Calculated properties

r2SCAN+SOC predicts that NbRh2Al3 [P4/mmm] has a formation energy from the elements of -0.89 eV atom⁻¹.
DFT-PBEsol gives the (110) face of Y<sub>3</sub>Ag<sub>2</sub>Al [P4/mmm] (5.0 Å film) a work function φ of 3.32 eV.
r2SCAN+D3(BJ)-ATM gives a neutral Au vacancy in Sr2AuIn3 [Cm] (24-atom cell, from the pure elements) an E<sub>f</sub> of 1.83 eV.
DFT-PBEsol predicts that Cs2SnHg2Te4 [C2/m] has a formation energy from the elements of -0.54 eV atom⁻¹.
DFT-r2SCAN gives an Ag-on-Mg substitution (AgMg) in SrMgCu<sub>2</sub>Si<sub>2</sub> [P-3m1] (1 in 4) an energy of substitution of 0.97 eV.
DFT-HSE06 gives LaCoC2 [Cc] (remark: doubtful: it includes the strain energy of another functional's geometry) a formation energy from the elements of -0.25 eV atom⁻¹.
r2SCAN+D3(BJ)-ATM predicts that a neutral K vacancy (VK) (site 1 of 2) in KSe [P-62m] (36-atom cell, K-rich) (remark: doubtful: it includes the strain energy of another functional's geometry) has an E<sub>f</sub> of 3.22 eV.
HSE06+D3(BJ) predicts that HfTaSSe3 [Pm] (remark: doubtful: it includes the strain energy of another functional's geometry) has a formation energy from the elements of -1.25 eV atom⁻¹.
HISS gives an Au-on-Ag substitution (AuAg) (site 6 of 6) in Ag<sub>2</sub>Cu [P3m1] (1 in 24) an electronic DOS in a window of about ±0.4 eV centered on the Fermi energy of 0.215 states/eV per atom.
DFT-r2SCAN gives Pt<sub>3</sub>Ga [I4/mcm] a lattice parameter a of 5.508 angstrom, a c lattice constant of 7.914 angstrom, a density of 18.12 g cm⁻³, a mean nearest-neighbour distance of 2.604 angstrom and a mean separation ⟨d⟩ between gallium and its 12 closest neighbors of 2.775 angstrom. In experiments on it, a = 5.492, c = 7.81 Å (γ1', SiU3 type).
DFT-PBEsol gives Fe<sub>4</sub>Pd<sub>5</sub> [I4/mmm] an electronic DOS in a window of about ±0.2 eV centered on the Fermi energy of 1.027 states/eV per atom, a spin polarization near E<sub>F</sub> of -62.29 % and a largest on-site spin moment of 2.937 μB.
r2SCAN+SOC predicts that the (100) face of ordered GaAs<sub>0.5</sub>Sb<sub>0.5</sub> [P2<sub>1</sub>] (11.4 Å film) has an electronic DOS in a window of about ±0.2 eV centered on the Fermi energy of 0.203 states/eV per atom.
DFT-HSE06 gives a neutral Mo interstitial in TaMoS2Te2 [Pm] (24-atom cell, from the pure elements) (remark: doubtful: it includes the strain energy of another functional's geometry) an E<sub>f</sub> of 1.15 eV.
DFT-r2SCAN gives the (110) face of SrZrPt<sub>2</sub> [P4/mmm] (12.0 Å film) a surface energy of 0.94 J/m^2.
optB86b-vdW predicts that the (110) face of Ni<sub>2</sub>AuCu [P4mm] (7.7 Å film) has a computed energy band gap of 0.00 eV.
WC predicts that the (10-10) face of Sc<sub>3</sub>PdAl<sub>3</sub>Si<sub>2</sub> [P-62m] (22.8 Å film) has a work function φ of 2.96 eV.